ZnTiAs2S8 in C2 / MACE-MPA-0+D3(BJ) (machine-learned potential) / energy of formation -0.5 eV/atom
PdSn in Pnma, (100) surface, 12.3 Å film / PBEsol / work function 4.4 eV
(11-20) RbLuSe2 surface in R-3m, 8.3 Å thick film / HSE06@PBE / electron affinity 2.0 eV
Mg4PdZn in C2/m, (100) surface, 20.2 Å film / PBE / surface energy 0.7 J/m2